Task: estimate the PBEsol0 result for triclinic HgCd2SeTe2 (P1, triclinic).
Answer: calculated energy band gap 1.50 eV

Q: What does DSH give for K3AlP2 (Ibam) (+2.4% biaxial strain in the (001) plane)?
A: The calculated energy band gap is 1.85 eV.

Task: estimate the HSE result for trigonal MgCa2BaSi2O8 (P-3, trigonal).
Answer: calculated energy band gap 6.92 eV

Task: estimate the r²SCAN-L result for tetragonal titanium tin oxide (TiSnO4) (I4_1md, tetragonal).
Answer: calculated energy band gap 1.86 eV

Q: What does HSE give for LuZrPd2Sb2 (P-3m1)?
A: The calculated energy band gap is 0.00 eV.

Q: What does optB88-vdW give for SrHg3Ga (I4mm)?
A: The calculated energy band gap is 0.00 eV.

Q: What does DFT-LDA give for orthorhombic Y-Pb compound YPb2 (Cmcm, orthorhombic) ((100)-plane biaxial strain: -0.75%)?
A: The calculated energy band gap is 0.00 eV.

Q: What does QSGW give for rhombohedral Y2NiGeO6 (R-3, rhombohedral)?
A: The calculated energy band gap is 7.15 eV.

Task: estimate the WC result for orthorhombic rubidium sodium potassium hydride (Rb2NaKH4) (Cmmm, orthorhombic).
Answer: calculated energy band gap 2.50 eV

In experiments on unstrained La2O3 (P-3m1), the band gap is 6.0 eV.
Q: What does evGW0@r²SCAN give for hexagonal La2O3 (+1.2% [0001]/[11-20] shear strain)?
A: The calculated energy band gap is 5.71 eV.

When AuIn (phase not stated) is measured, the band gap is 0 eV (a metal, no gap).
Task: estimate the HSE result for monoclinic Au-In compound AuIn (P2_1/m, monoclinic).
Answer: calculated energy band gap 0.00 eV

Task: estimate the HSE result for monoclinic lutetium tungsten nitride (LuWN3) (Pm, monoclinic).
Answer: calculated energy band gap 1.61 eV

Q: What does DFT-LDA give for cubic Pd-Cu-Al compound PdCuAl2 (Fm-3m, cubic)?
A: The calculated energy band gap is 0.00 eV.

Q: What does HSE give for tetragonal Hf-Pb compound Hf2Pb (I4/mcm, tetragonal)?
A: The calculated energy band gap is 0.00 eV.

In the lab, CdSe (phase not stated) shows a band gap of 1.74 eV (direct, approximate).
Task: estimate the rVV10 result for rhombohedral cadmium selenide (CdSe) (R-3m, rhombohedral).
Answer: calculated energy band gap 0.00 eV

Q: What does r²SCAN give for Fr2GeCl4 (I4/mmm)?
A: The calculated energy band gap is 1.82 eV.

Task: estimate the evGW0@r²SCAN result for rhombohedral aluminum telluride (AlTe) (R-3m, rhombohedral) ((0001)-plane biaxial strain: +1.5%).
Answer: calculated energy band gap 1.77 eV

Task: estimate the HSE03 result for monoclinic W-Mo compound WMo4 (C2/m, monoclinic).
Answer: calculated energy band gap 0.00 eV

Q: What does HSE12 give for cubic Ti-Ru-Cu compound TiRuCu4 (F-43m, cubic) (cell parameters taken from TiAgCu4)?
A: The calculated energy band gap is 0.00 eV.

Task: estimate the mBJ result for monoclinic CdPbCaO2Cl2 (Cm, monoclinic).
Answer: calculated energy band gap 3.97 eV

Q: What does B1WC give for monoclinic silver indium gallium fluoride (Ag2InGaF6) (C2/m, monoclinic)?
A: The calculated energy band gap is 1.21 eV.

Experiment gives unstrained Ga2O3 (C2/m) a band gap of 4.9 eV (bulk).
Task: estimate the GLLB-SC result for rhombohedral gallium oxide (Ga2O3) (R-3, rhombohedral) (cell parameters taken from Al2O3).
Answer: calculated energy band gap 6.59 eV

Task: estimate the rVV10 result for tetragonal HgAt2 (P4_2/nmc, tetragonal) (remark: doubtful: the gap is so narrow that the bands may be crossed or inverted).
Answer: calculated energy band gap 0.05 eV

Task: estimate the HSE result for rhombohedral cesium sodium lanthanum chloride (CsNa2LaCl6) (R3, rhombohedral) (cell parameters taken from CsNa2YCl6).
Answer: calculated energy band gap 6.57 eV

Task: estimate the HSE result for YAg2Si2 (I4/mmm).
Answer: calculated energy band gap 0.00 eV

Task: estimate the ωB97X result for rhombohedral Cd2YSbO6 (R3, rhombohedral) (+1.5% [0001]/[11-20] shear strain).
Answer: calculated energy band gap 8.47 eV

Task: estimate the HSE result for Al6PAs2Sb3 (P3m1) (+1.5% biaxial strain in the (0001) plane, other dimensions held).
Answer: calculated energy band gap 0.91 eV

Task: estimate the HSE12 result for ZrRuAl (P-62m).
Answer: calculated energy band gap 0.00 eV

Task: estimate the mBJ result for cubic HgCs2GeCl6 (Fm-3m, cubic).
Answer: calculated energy band gap 1.37 eV

Task: estimate the SCAN result for Ti2SiC (P4/mmm).
Answer: calculated energy band gap 0.00 eV

Task: estimate the r²SCAN+D3(BJ) result for trigonal Zr2Hf3S6Se4 (P3m1, trigonal).
Answer: calculated energy band gap 0.51 eV

Q: What does r²SCAN give for triclinic InTlSr2BrCl5 (P1, triclinic)?
A: The calculated energy band gap is 4.03 eV.